formula; system; functional; remark; infrared intensity (per cell, field normal to the surface) [km/mol]
a-SiO2 surface at a coverage of 4.1 OH/nm²; "band of the Si-O stretch of O bonded to Hf and Si (mixed with the antisymmetric Hf-O stretch of O bonded to Hf and Si; the lower in wavenumber of 2 such; one mode per cell) at the reacting site before the step (O)2HfCl2* + H2O → (O)2HfCl(OH)* + HCl (earlier: HfCl4 binds at O-H and loses Cl as HCl, then the grafted group loses Cl as HCl to another O-H), 1.5 nm² cell"; r2SCAN+rVV10; "not checked against measurements; one small patch, and a learned potential made the glass"; 17